Calculated properties

a-B0.64Si0.31Y0.05O1.655 by r2SCAN (remark: a learned potential made the glass) → static dielectric constant 4.17
a-AlHfOxNy (Al:Hf = 77:23, O:N = 51:49) by r2SCAN (remark: a learned potential made the glass) → static dielectric constant 12.8
a-Al0.57Ta0.43O1.93 by r2SCAN (remark: a learned potential made the glass) → static dielectric constant 13.1
a-Ta0.54Ba0.46O1.81 by r2SCAN (remark: a learned potential made the glass) → static dielectric constant 13.8